Simulation summary

We ran DFT (PBE) on SnSiGe [Pmma] (1 + 1 superlattice) and found that its volume is 26.3 Å³/atom.

When a free-standing 2D crystal of Zn2PBr (two monolayers in the same orientation, bromine above bromine) is calculated with r2SCAN meta-GGA (remark: doubtful), the ionization potential is 4.46 eV.

When TiHfPb2N4 [Cm, No. 8] ((1+1) SL) is calculated with PET-OMat-S (machine-learned potential), the shear modulus (Hill average) is 33.81 GPa, the Young's modulus (Hill average) is 88.35 GPa, the highest zone-centre vibration of the computed cell is 781.0 cm⁻¹, the Poisson's ratio (Hill average) is 0.306, the longitudinal speed of sound in a polycrystal is 3.801 km/s and the transverse speed of sound in a polycrystal is 2.008 km/s.

When Sr6SnGeO2 [P4/mmm] (1 + 1 superlattice) is calculated with DFT (PBEsol), the formation energy is -1.52 eV/atom.

We ran DFT (PBE) on MoWSi4 [Pmmn] (2 + 2 superlattice) and found that its volume is 13.6 Å³/atom.

When CrAlTa2Ti4C4 [P-6m2, No. 187] ((1+1) SL) is calculated with DFT (PBEsol), the density is 7.529 g/cm³, the mean distance to the nearest neighbour is 2.228 Å, the lattice constant a is 3.067 Å, the lattice constant c is 18.43 Å, the mean distance from Al to its 12 nearest neighbours is 2.955 Å and the mean distance from Cr to its 12 nearest neighbours is 2.907 Å.

We ran r2SCAN meta-GGA on CdPb3Te4 [C2/m, No. 12] and found that its lattice constant a is 15.04 Å, its lattice constant b is 4.543 Å, its lattice constant c is 7.876 Å, its density is 7.793 g/cm³, its mean distance to the nearest neighbour is 3.145 Å and its β of the conventional cell is 99.86 °.

In experiments on GaAs (F-43m), the microindentation hardness is 721 kgf/mm² (zinc blende, 20 g load, PMT-3 microhardness tester), the longitudinal speed of sound is 5.09 km/s (298 K), the transverse speed of sound is 3.35 km/s (300 K) and the Debye temperature is 344 K (cubic). We ran PET-OMAD-S (machine-learned potential) on gallium monoarsenide and found that its Vickers hardness (empirical estimate) is 5.653 GPa, its longitudinal speed of sound in a polycrystal is 4.634 km/s, its transverse speed of sound in a polycrystal is 2.661 km/s and its elastic Debye temperature is 310.7 K.

When a free-standing 2D crystal of NbNBr (bilayer, parallel stacking, Br over Nb) is calculated with DFT-LDA (remark: doubtful), the work function is 5.12 eV.

We ran PBE+D3(BJ) on a sheet of In2SeS (two layers, turned 180°, Se over In) and found that its binding energy of the two layers is 0.285 J/m².

We ran DFT (PBE) on La4Sb2F4BrCl [Pmm2, No. 25] ((2+2) SL) and found that its mean distance from Br to its 9 nearest neighbours is 3.205 Å.

We ran DFT (PBE) on BiCd4AsCl2 [P3m1, No. 156] ((2+2) SL) (remark: doubtful) and found that its density of states within about 0.4 eV of the Fermi level is 0.192 states/eV per atom.

We ran PBE+D3(BJ) on a free-standing 2D crystal of InSbTe3 (bilayer, parallel stacking, Te over Sb) and found that its lattice constant a is 4.247 Å, its mean distance to the nearest neighbour is 2.978 Å, its height between the outermost atoms is 17.15 Å and its spacing of the two layers' centres is 10.01 Å.

We ran PET-MAD-S 1.6 (machine-learned potential) on Al5Nb [P6_322, No. 182] and found that its formation energy is -0.24 eV/atom.

When Ta2LuLaO8 [P-1, No. 2] ((2+2) SL) is calculated with DFT (PBE), the density is 8.553 g/cm³, the mean distance to the nearest neighbour is 1.978 Å, the lattice constant a is 6.639 Å, the lattice constant b is 6.641 Å, the lattice constant c is 7.829 Å and the mean distance from Lu to its 8 nearest neighbours is 2.355 Å.

When NbTaCN [P3m1, No. 156] ((4+4) SL) is calculated with MACE-MPA-0 (machine-learned potential), the formation energy is -0.63 eV/atom.